Simulation summary

HSE predicts that Nb3ZnIn2 in P4/mmm has a calculated band gap of 0.0 eV.
B3PW91 predicts that Sn4Se3SC4N4F4 in Pm (under biaxial strain of +1.5% in the (001) plane) has a calculated band gap of 3.7 eV.
GGA-PBEsol predicts that KCoF3 in P4/mmm (-0.75% uniaxial strain along [001]) has a calculated band gap of 0.0 eV.
GGA-PBEsol predicts that AuAlTiSe4 in I-4 (with the lattice vectors of AgAlTiSe4) has a calculated band gap of 0.8 eV.